Calculated properties

[DFT-r2SCAN] Ir₃CoY₂Si₄ (space group P4̄m2, no. 115), iridium-193 Mössbauer spectra: mean IS (vs. metallic Ir) = 1.19 mm/s
[DFT-r2SCAN] GaIr₃ (space group Imm2, no. 44), iridium-193 Mössbauer spectra: mean IS (vs. metallic Ir) = -0.25 mm/s
[DFT-r2SCAN] Ca2MgIr3Ga4 (space group P-4m2), 193Ir Mössbauer spectrum: mean IS (vs. metallic Ir) = 0.94 mm/s
[DFT-r2SCAN] Ga₆Ir₄La (space group P6̄m2, no. 187), iridium-193 Mössbauer spectra: mean IS (vs. metallic Ir) = 0.52 mm/s
[DFT-r2SCAN] Ir₆NiCr (space group P4/mmm, no. 123), iridium-193 Mössbauer spectra: mean IS (vs. metallic Ir) = 0.53 mm/s
[DFT-r2SCAN] Ir₂ScY₂ (space group C2/m, no. 12), iridium-193 Mössbauer spectra: mean IS (vs. metallic Ir) = 2.29 mm/s
[DFT-r2SCAN] RuIr6Ga (space group P4/mmm), 193Ir Mössbauer spectrum: mean IS (vs. metallic Ir) = 0.07 mm/s
[DFT-r2SCAN] ZnIr₅Hf₄ (space group P4/mmm, no. 123), iridium-193 Mössbauer spectra: mean IS (vs. metallic Ir) = 0.96 mm/s
[DFT-r2SCAN] Ir₄ZrSr₂Ge₃ (space group P4̄m2, no. 115), iridium-193 Mössbauer spectra: mean IS (vs. metallic Ir) = 0.41 mm/s
[DFT-r2SCAN] SrIr3Ga4 (space group P4/mmm), 193Ir Mössbauer spectrum: mean IS (vs. metallic Ir) = 1.27 mm/s
[DFT-r2SCAN] ordered CaIr₂Ge₁.₅Si₀.₅ (space group P4̄m2, no. 115), iridium-193 Mössbauer spectra: mean IS (vs. metallic Ir) = 0.33 mm/s
[DFT-r2SCAN] MnRuIr3 (space group C2/m), 193Ir Mössbauer spectrum: mean IS (vs. metallic Ir) = 0.56 mm/s
[DFT-r2SCAN] Al₉Ir₃La₂ (space group Cmcm, no. 63), iridium-193 Mössbauer spectra: mean IS (vs. metallic Ir) = 0.31 mm/s
[DFT-r2SCAN] V2Ir2GeSi (space group Pm), 193Ir Mössbauer spectrum: mean IS (vs. metallic Ir) = 1.62 mm/s
[DFT-r2SCAN] Ir₃Ru₃V₂ (space group Pm, no. 6), iridium-193 Mössbauer spectra: mean IS (vs. metallic Ir) = 1.17 mm/s
[DFT-r2SCAN] ScHf3Ir4 (space group Pmmm), 193Ir Mössbauer spectrum: mean IS (vs. metallic Ir) = 1.12 mm/s
[DFT-r2SCAN] Zn₂Ir₇Y₃ (space group R3̄m, no. 166), iridium-193 Mössbauer spectra: mean IS (vs. metallic Ir) = 0.86 mm/s
[DFT-r2SCAN] Ni4Ir3 (space group I4/mmm), 193Ir Mössbauer spectrum: mean IS (vs. metallic Ir) = 0.46 mm/s
[DFT-r2SCAN] IrNaCs₂F₆ (space group R3̄m, no. 166), iridium-193 Mössbauer spectra: mean IS (vs. metallic Ir) = -3.01 mm/s
[DFT-r2SCAN] La6Ir3Se (space group P21/m), 193Ir Mössbauer spectrum: mean IS (vs. metallic Ir) = 3.48 mm/s
[DFT-r2SCAN] GaIr₆Fe (space group P4/mmm, no. 123), iridium-193 Mössbauer spectra: mean IS (vs. metallic Ir) = 0.07 mm/s
[DFT-r2SCAN] PtIr₂RuLa₆ (space group R3, no. 146), iridium-193 Mössbauer spectra: mean IS (vs. metallic Ir) = 3.34 mm/s
[DFT-r2SCAN] CuIr₈Y₃ (space group R3m, no. 160), iridium-193 Mössbauer spectra: mean IS (vs. metallic Ir) = 1.10 mm/s
[DFT-r2SCAN] Ir₅Nb₄Hf (space group P4/mmm, no. 123), iridium-193 Mössbauer spectra: mean IS (vs. metallic Ir) = 1.09 mm/s